Simulation summary

compound; symmetry; case; functional; remark; formation enthalpy [eV]
Ti2V2GeSi; P4mm; neutral Ti vacancy (next to 1 Ge and 4 Si), 24-atom cell, from the pure elements; r2SCAN; -; 4.13
Ti5MoZn4; P4/mmm; neutral V_Ti (site 3 of 3), 40-atom cell, from the pure elements; PBEsol; -; 3.30
SrCa8Sb6; R-3; neutral V_Sb, 30-atom cell, from the pure elements; HSE06; -; 3.96
MgGa12; Im-3; neutral V_Mg, 52-atom cell, Mg-rich; MACE-MPA-0 (machine-learned potential); doubtful: the cell's symmetry or starting geometry may have kept it from a lower structure; 0.35
CaMg5P4; P-3m1; neutral V_Mg (site 1 of 3), 40-atom cell, from the pure elements; PET-OMat-S (machine-learned potential); -; 2.82
Ti3AgAl4; P2/m; neutral V_Ag, 32-atom cell, from the pure elements; MS2; doubtful: it includes the strain energy of another functional's geometry; 0.99
Pt5Al; P-62m; neutral H_i, 36-atom cell, Al-rich; mBEEF; doubtful: it includes the strain energy of another functional's geometry; 0.66
LaTa2Ru3; P4/mmm; neutral La vacancy, 24-atom cell, from the pure elements; HSE06; doubtful: it includes the strain energy of another functional's geometry; 2.44
Ti5Ge3; Fmmm; neutral V_Ti (14-fold site), 32-atom cell, Ti-rich; r2SCAN; -; 2.34
SrAuBiSe3; P21/m; neutral V_Se (next to 2 Au), 24-atom cell, from the pure elements; HSE06; doubtful: it includes the strain energy of another functional's geometry; 1.05
In2Ga2Se3Te; P3m1; neutral V_Te (site 1 of 2), 48-atom cell, from the pure elements; r²SCAN+rVV10; -; 2.56
silicon monophosphide; P-3m1; neutral V_P, 36-atom cell, P-rich; HSE06+D3(BJ); doubtful: it includes the strain energy of another functional's geometry; 3.38